Computed values

Compound; System; Theory; Remark; Result
substrate-free ZrO2 film with a thickness of 6 cation layers, cut parallel to the (010) plane of the polar Pca21 crystal; polar axis [001], NH occupying surface O sites at a coverage of 1 per 27 Å² on each face; one-shot HSE06 on r2SCAN+rVV10 orbitals and geometries; "not checked against measurements; sensitive to the arrangement of H; the k-mesh can miss a band edge"; "mean IE of the two faces 6.28 eV; electron affinity referenced to the mean vacuum level of the two surfaces 2.40 eV; calculated E_gap (counting any surface states) 3.87 eV"
slab model of the monoclinic HfO2 (011) surface (P21/c, free-standing, 8 cation layers); with 1 adsorbed H2O per face in a 37 Å² surface unit cell; one-shot HSE06 on r2SCAN+rVV10 orbitals and geometries; "this method missed its lab check; sensitive to the arrangement of H; the k-mesh can miss a band edge"; ionization energy from the bulk VBM averaged over both surfaces 6.95 eV
substrate-free Hf0.5Zr0.5O2 film with a thickness of 8 cation layers, cut parallel to the (101) plane of the polar Pca21 crystal; P ∥ c, alt. Hf/Zr planes, O swapped for NH on both sides, 3 per side per 37 Å²; HSE06 on r2SCAN+rVV10 geometries; "not checked against measurements; it may have no barrier to the lower form; sensitive to the arrangement of H; only metastable; the k-mesh can miss a band edge"; "surface ionization energy at the positive end of the polarization 3.59 eV; E_vac − E_VBM at the negative polar surface 5.58 eV; χ (P⁺ surface) 0.96 eV; electron affinity of the negative polar surface 2.96 eV; calculated E_gap (counting any surface states) 2.62 eV"